pristine NiAl(110), surface Ni atom (bonded to 6 Al and 4 Ni, and to Cl of the adsorbate; 0.2 Å below the adsorbate-free surface's top heavy atom; one of 2 alike) beside reacted SiHCl3 (split into Cl2HSi (on Ni) and Cl (on Al and Ni)), at a coverage of 1.08/nm² / r2SCAN+rVV10 (remark: other products may be lower) / shortest Ni-Al bond distance: 2.38 Å / maximum Ni–Al bond length: 2.60 Å / minimum Ni–Ni bond length: 2.77 Å / longest Ni–Ni bond length: 2.87 Å / Ni–Cl bond length to the adsorbate: 2.52 Å